DFT results

formula  symmetry  case  method  result
CdPd2W  R-3m  -  OFR2  density of states N(E) averaged over approximately E_F ± 0.4 eV 0.752 states/eV per atom
RuMnP4  P2/m  -  LDA  density of states N(E) averaged over approximately E_F ± 0.4 eV 0.436 states/eV per atom; spin polarization near the Fermi level -46.45 %; largest local spin magnetic moment μ_spin 0.961 Bohr magnetons
Ir4Ti4LuGd  P4/nmm  superlattice period 2 + 2  r2SCAN  density of states N(E) averaged over approximately E_F ± 0.4 eV 0.787 states/eV per atom; spin polarization near the Fermi level 2.11 %; largest local spin magnetic moment μ_spin 7.322 Bohr magnetons
FeCrGe2  Fm-3m  -  LDA  density of states N(E) averaged over approximately E_F ± 0.4 eV 1.028 states/eV per atom; spin polarization near the Fermi level -49.69 %; largest local spin magnetic moment μ_spin 0.874 Bohr magnetons; MAE per atom (> 0 for easy axis) 0.000 meV atom⁻¹; MAE per unit volume (positive for easy-axis anisotropy) 0.000 MJ/m³; orbital magnetic moment μ_L of the most magnetic species 0.019 Bohr magnetons
Mn2Rh2Co2AlGa  P-4m2  2 + 2 superlattice  HSE06  density of states N(E) averaged over approximately E_F ± 0.4 eV 0.392 states/eV per atom; spin polarization near the Fermi level -40.95 %; largest local spin magnetic moment μ_spin 3.908 Bohr magnetons
PtCoMg4Ba2  C2/m  superlattice period 2 + 2  optB86b-vdW  density of states N(E) averaged over approximately E_F ± 0.4 eV 0.783 states/eV per atom; spin polarization near the Fermi level -8.56 %; largest local spin magnetic moment μ_spin 0.227 Bohr magnetons
Mg2LiY  P4/mmm  3 + 3 superlattice  PBEsol  density of states N(E) averaged over approximately E_F ± 0.4 eV 0.750 states/eV per atom
Ti2Zr2TeSSe6  Pm  superlattice period 2 + 2  LDA  density of states N(E) averaged over approximately E_F ± 0.4 eV 0.376 states/eV per atom
Pt2Ni3Co3  Pmmm  superlattice period 1 + 1  PBEsol+SOC  density of states N(E) averaged over approximately E_F ± 0.4 eV 1.252 states/eV per atom; largest local spin magnetic moment μ_spin 1.732 Bohr magnetons; maximum magnitude of the site-projected orbital moment 0.097 Bohr magnetons
SnAlPd2  Pmc2_1  superlattice period 1 + 1  optB88-vdW  density of states N(E) averaged over approximately E_F ± 0.4 eV 0.281 states/eV per atom
Ru2ZrSi2  I4/mmm  -  r2SCAN  density of states N(E) averaged over approximately E_F ± 0.4 eV 0.388 states/eV per atom
SnInCu6  P4/mmm  superlattice period 1 + 1  PBEsol+SOC  density of states N(E) averaged over approximately E_F ± 0.4 eV 0.282 states/eV per atom
V2Ni3Pd3  Pmmm  1 + 1 superlattice  BEEF-vdW  density of states N(E) averaged over approximately E_F ± 0.4 eV 0.953 states/eV per atom; spin polarization near the Fermi level 11.23 %; largest local spin magnetic moment μ_spin 0.560 Bohr magnetons
NiSi2 (nickel disilicide)  Fm-3m  -  rSCAN  density of states N(E) averaged over approximately E_F ± 0.4 eV 0.271 states/eV per atom
TmCsO2  R-3m  -  r2SCAN  density of states N(E) averaged over approximately E_F ± 0.4 eV 0.714 states/eV per atom; spin polarization near the Fermi level -100 %; largest local spin magnetic moment μ_spin 1.923 Bohr magnetons
Sc2TeSe  R3m  -  BEEF-vdW  density of states N(E) averaged over approximately E_F ± 0.4 eV 0.508 states/eV per atom